{"compound": "ScKFr2Br2Cl4", "space_group": "I4/mmm", "method": "TASK", "remark": "doubtful", "electron effective mass m* [m0]": 4.23}
{"compound": "Cu3Au-type Ni3Mn", "method": "MVS", "theoretical band gap E_g [eV]": 0.00, "lab value": "band gap = 0 eV (ordered fcc, metallic, no gap)"}
{"compound": "NiNbSi", "space_group": "I4/mmm", "system": "on the lattice of ZrNiSi", "method": "DFT-PBEsol", "basal-plane ρ_e-ph at 300 K [uOhm cm]": 45.64, "c-axis resistivity due to electron-phonon scattering at 300 K [uOhm cm]": 26.85, "λ_ep": 0.308, "average distance an electron travels between collisions at 300 K [nm]": 4.186}
{"compound": "ZrGe2O6", "space_group": "P-31m", "method": "MACE-MPA-0 (machine-learned potential)", "enthalpy of formation [eV per atom]": -2.35}